Simulation summary

- CoSi2 (Fm-3m), free-standing 0.61 nm thick (111) film, 6 atomic layers, both faces Si-terminated and cut 0.77 Å above the next Co layer, with 8.2 Cl atoms/nm² adsorbed in an ordered layer on the top face, 300 K, current along [10-1]: RPBE on rescaled r²SCAN geometries (remark: not checked against measurements) Sharvin conductance per unit width with EF shifted by -0.2 eV 5.23 G₀/nm, Sharvin conductance per unit width with EF shifted by -0.1 eV 4.68 G₀/nm, Sharvin conductance per unit width with EF shifted by +0.1 eV 3.38 G₀/nm, Sharvin conductance per unit width with EF shifted by +0.2 eV 3.18 G₀/nm
- aminated m-HfO₂(001) (3.8 μ-NH₂/nm², 3.8 μ-OH/nm²) + 3.8 adsorbed HF/nm², simulation cell with a 1.05 nm² cross-section parallel to the surface: r²SCAN+rVV10 (remark: a rebuilt layer, which a real surface needn't reach; the starting surface has a lower form) mean Bader charge of added H bonded to 1 N 0.42 e, average H–N bond length of added H bonded to 1 N 1.018 angstrom
- La/Ta co-substituted Pca2₁ Hf₀.₅Zr₀.₅O₂ (La on 3.12% of cation sites, Ta on 3.12% of cation sites), zero stress, single Hf₁₅Zr₁₅LaTaO₆₄ SQS, homogeneous polarization switching via the tetragonal phase: HSE06 on r²SCAN+rVV10 geometries (remark: not checked against measurements) energy barrier to polarisation reversal, ΔEb 54.3 meV per formula unit
- dissociation of adsorbed CH₃N into CH₃* and N* on Al-terminated Al₃Ti(110): RPBE//rev-vdW-DF2 activation barrier relative to the adsorbed reactant 1.82 eV
- H-terminated Si₀.₇₅Ge₀.₂₅(001)-(2×1) apart from the reaction site, pseudomorphically strained to Si (−1.0%), reaction SiHCl3(g) → SiHCl2* + Cl* (dissociative adsorption; SiHCl2 goes to the Ge atom and Cl to the Si atom) at the two atoms of one dimer (bare Si and bare Ge), cell cross-section 2.36 nm² parallel to the surface: ωB97M-V//r²SCAN+rVV10 (remark: not checked against measurements; one random arrangement of the alloy) adsorption energy before reaction (negative if bound) -0.51 eV, reaction energy relative to the separated reactants -2.32 eV
- niobium disilicide (P6₂22), antisite mixing between the sublattices, degree of long-range order η = 0.76, 1 for perfect order, 0 for a random alloy: PBEsol root-mean-square displacement of atoms from their ideal lattice positions 0.27 angstrom, largest principal strain against the perfect crystal at equal volume (in any cell, uncertain by up to 2 points) 0.9 %
- vacuum-separated ZrO₂ (011) slab containing 8 cation planes and constructed from the non-centrosymmetric orthorhombic structure (space group Pca2_1), bulk polarization along c, 1×2 supercell, OH⁻ on the positive termination and H⁺ on the negative one, each at a coverage of 3 per 76 Å² cell: r²SCAN+rVV10 (remark: not checked against measurements; it may have no barrier to the lower form; only metastable) interlayer relaxation between cation layers 1 and 2 relative to the bulk (numbered from the positive polar surface) -14.7 %, interlayer relaxation between cation layers 2 and 3 relative to the bulk (numbered from the positive polar surface) 6.3 %, interlayer relaxation between cation layers 3 and 4 relative to the bulk (numbered from the positive polar surface) -3.6 %, interlayer relaxation between cation layers 4 and 5 relative to the bulk (numbered from the positive polar surface) -1.4 %, interlayer relaxation between cation layers 5 and 6 relative to the bulk (numbered from the positive polar surface) -1.1 %, interlayer relaxation between cation layers 6 and 7 relative to the bulk (numbered from the positive polar surface) 2.2 %
- niobium subnitride (P3̄1m), Al substitutional on N, lowest-energy inequivalent site: r2SCAN (remark: not checked against measurements) defect formation energy of dissolved Al, chemical potentials set by bulk Al and N₂ 6.55 eV
- GaF₃ in the amorphous phase, reaction Ga(hfac)* + 2 F* → Ga vacancy + GaF2(hfac)(g) at a top Ga atom (originally bonded to 5 F), simulation cell with a 1.39 nm² cross-section parallel to the surface: HSE06-D3(BJ)//r²SCAN+rVV10 (remark: not checked against measurements; one site of one small amorphous model) E_des(etch product) 2.61 eV
- hydrogenated amorphous SiCN with 21 atomic percent hydrogen (simulated as Si₄₆N₃₂C₂₆H₂₈), one H2O molecule, lowest-energy interstitial site of one cell, centre 2.14 Å from the nearest pristine host atom, shortest contact with the host H···N 2.00 Å: rev-vdW-DF2 on r²SCAN+rVV10 geometries (remark: not checked against measurements; the glass is a bond-switching model; for the intact gas, which may also react with the glass) ΔE_sol (free gas → dissolved state, negative if exothermic) -0.72 eV
- inward diffusion of O at the Rh(100) surface, the most weakly bound atom of an adsorbed layer of 10.4 O atoms/nm² (6 per cell), with the others left on the surface, from its most stable site on the surface to that up to 2.15 Å deep: RPBE on rescaled rev-vdW-DF2 geometries (remark: not checked against measurements; the layer reconstructs the surface, and other reconstructions may be lower) overall classical barrier height (ZPE excluded) 1.04 eV
- hydroxylated α-cristobalite SiO₂(101) surface with a single-silanol density of 4.9 OH/nm², etch step (*O)3Si(OH) + HF(g) + HF(g) → (*O)2SiF(OH) + *OH + HF(g) (HF breaking the Si-O back bond, with a second HF as the proton's relay), simulation cell with a 1.63 nm² cross-section parallel to the surface: rev-vdW-DF2//r²SCAN+rVV10 (remark: not checked against measurements) combined adsorption energy of the two reactant molecules before reaction (negative = exothermic) -1.24 eV, reaction energy at infinite separation of both reactants and products 0.14 eV, most favorable ΔEr among the sites examined, with reactants and products both at infinite separation -0.34 eV, reaction energy with products still adsorbed, relative to the separated reactants -0.43 eV
- In/Nb co-substituted Pca2₁ ZrO₂ (In on 12.5% of cation sites, Nb on 12.5% of cation sites), unstressed, one Zr₂₄In₄Nb₄O₆₄ special quasi-random structure, single-domain, long axis labelled 1, positive 3 along the polarization relative to the fluorite parent phase: r²SCAN+rVV10 (remark: not checked against measurements) piezoelectric strain coefficient d33 -2.9 pm/V, piezoelectric strain coefficient d31 -7.1 pm/V, piezoelectric strain coefficient d32 -2.7 pm/V, piezoelectric strain coefficient d15 -5.0 pm/V, piezoelectric strain coefficient d24 8.9 pm/V, clamped-film piezoelectric coefficient d33,f along c -5.45 pm/V
- adsorbate-free Cu (111) facet, C atom (in C5H5Ru; bonded to H, 2 C and Ru; one of 5 alike) of the adsorbed product of the step RuCp2 → Ru(C5H5)* + C5H5*, θ = 1.14 nm⁻²: r²SCAN ΔSCF on r²SCAN+rVV10 geometries (remark: its lab check passed, but had no case like this; the product may have lower forms) C 1s binding energy (referenced to the Fermi level, calibrated to one measured line) 284.58 eV
- amorphous Si3N4 with 4.3 NH2 and 4.3 NH per nm², tetrakis(dimethylamido)molybdenum adsorbed on a full inhibitor layer of acetylacetone (enol) (bound by Hacac + NH2* → C5H7O2* + NH3; 3.4 per nm²), less one molecule per cell,, 1.16 nm² cell, gas at 10 Pa: transition-state theory on HSE06-D3(BJ)//r²SCAN+rVV10 (remark: not checked against measurements; one patch of a glass that a learned potential made; the slab has a lower form; with estimated vibrations) log10 θeq of the intact molecule at 250 °C, neglecting reactions -10.6
- Cu2O(100) with 5.6 bridging OH per nm² (a model of copper's native oxide), reaction EtOH → OEt* + H* (by O-H scission; EtOH = ethanol), 1.43 nm² cell: r²SCAN+rVV10 (remark: not checked against measurements) ΔEr for forming the adsorbed products from the non-interacting reactants, with the surface annealed -0.84 eV
- bare (110) face of tungsten, full inhibitor layer of bis(dimethylamino)dimethylsilane (bound by SiMe2(NMe2)2 → SiC4H12N* + C2H6N*), in-plane cell area 1.48 nm², areal density of 1.3 molecules/nm²: rev-vdW-DF2//r²SCAN+rVV10 (remark: r2SCAN+rVV10 missed its lab check on layers' densities and losses) total reaction energy of the layer divided by its number of molecules -2.78 eV, energy change on re-adsorption of the most loosely bound inhibitor molecule -2.55 eV
- amorphous InGaZnO_x (In/Ga/Zn molar ratio 3/2/1), 10 O atoms (those within 4 Å of the defect) at an O vacancy (charge +2; the missing O was bonded to 3 In and 1 Ga; nearest metals In at 2.1 Å, In at 2.5 Å, In at 2.5 Å, Ga at 2.8 Å and Ga at 3.7 Å): r2SCAN (remark: not checked against measurements; a learned potential made the glass; without the cell's charged background, about 0.2 eV higher per unit of positive charge) site-averaged initial-state O 1s CLBE shift relative to the same sites without the defect -0.03 eV
- the aqueous conversion of [Zn(C2H3O3)(H2O)4]⁺ (octahedral, singlet, ligand bound by 1 alcohol OH and 1 carboxyl O, protonated at coordinated alcohol O) to [Zn(C2H3O3)(H2O)5]⁺ (octahedral, singlet, ligand bound by 1 carboxyl O, protonated at alcohol O), balanced by liquid water; ligand, in any protonation state: glycolate: PBE0-D3(BJ)/SMD//B3LYP-D4 with no outer waters (remark: not checked against measurements) standard ΔG at 25 °C 3.8 kJ/mol
- CH₂CCH₂* → CH₂CCH* + H* on Ir(211): RPBE//rev-vdW-DF2 (remark: not checked against measurements) reaction energy at infinite separation of the adsorbed species -0.19 eV
- gas-phase electron-impact dissociative ionization PtOF + e⁻ → F⁺ + PtO + 2e⁻: ωB97M-V//ωB97X-D3(BJ) (remark: not checked against measurements; unsure, as CCSD(T) disagrees; a ground state's spin is unsure) minimum energy thermochemically required for the reaction at 0 K 21.46 eV
- individual Mn atom on a free-standing 1H-MoSe₂ membrane with a hole of one Mo atom and the six Se atoms bonded to it, as-landed position, N_sheet = 74 with PBC: HSE06+rVV10 on r²SCAN+rVV10 geometries highest occupied level relative to vacuum on the atom side -5.66 eV, ε_LUMO relative to E_vac on the atom's side -5.15 eV
- Ruddlesden-Popper phase Sr₅Ti₄O₁₃, (001) film at -0.5% biaxial strain, space group Ccce, the ideal Ruddlesden-Popper cell's axes a ≤ b: PBEsol (remark: the same calculation in r2SCAN+rVV10 missed its lab check; r2SCAN+rVV10 missed a lab check of how strain shifts anatase's soft mode) frequency of the soft mode polarized along a 51 1/cm, soft TO mode frequency for E ∥ b 51 1/cm, c-axis soft-mode frequency 173 1/cm, soft-mode share of the a-axis lattice permittivity 0.37, soft-mode fraction of the ionic dielectric constant along b 0.37, soft-mode fraction of the ionic dielectric tensor component ε_ion,cc 0.27
- gold (Fm3̄m), freestanding 2.38 nm (111) film, 10 monolayers, 300 K, transport along [12̄1]: PBEsol + non-self-consistent spin-orbit coupling on rescaled r²SCAN geometries (remark: not checked against measurements) conductance per unit width in the ballistic limit 26.0 G₀/nm, Sharvin conductance per unit cross section GSh/A 0.854 ×10¹⁵ S/m², ballistic conductance per area normalized to the bulk value 0.966, relative conductivity σ/σ_bulk (constant-τ approximation, same τ for both) 0.956